Calculated properties

- clean Si₀.₅Ge₀.₅(100)-p(2×2) with buckled dimers, Pt atom (in C8H13Pt; bonded to 3 C, and to Ge of the surface) of reacted Pt(MeCp)Me3 (split into C8H13Pt (on Ge and Si) and CH3 (on Si)), at a coverage of 0.82/nm²: r2SCAN on r2SCAN+rVV10 geometries (remark: one random arrangement of the alloy; other products may be lower; less sure, as electrons probably drifted into a level that the hole pulls down) Bader charge of Pt with the core hole (hole charge included) 0.21 e, extra electrons in the adsorbate's Bader volumes with the core hole relative to the ground state (overestimate of charge transfer) 0.50
- substitutional Pt on the W site in amorphous Ni₅₅W₄₅, site-averaged: r²SCAN (remark: a learned potential made the glass) net atomic charge of Pt from Bader analysis -1.07 e, volume of the Bader basin of Pt 18.3 Å3, atomic magnetic moment of Pt 0 Bohr magnetons, shortest Pt–X distance (X = any atom) 2.55 Å
- cubic hafnium carbide (HfC) (Fm3̄m), Pt_C: r²SCAN q_Bader(Pt) -1.46 e, Pt magnetic moment 0 Bohr magnetons, V_rel 17.0 Å3, closest Pt-Hf contact 2.53 Å